With scalar-relativistic r2SCAN, we obtain for the isolated neutral Rb–La diatomic system (lowest state found, E(AB) − E(A) − E(B)) (remark: not checked against measurements) an interatomic potential energy U(r) at r = 0.8 Å of 604.8 eV, an interatomic potential energy U(r) at r = 0.9 Å of 389.8 eV and an interatomic potential energy U(r) at r = 1 Å of 262.4 eV.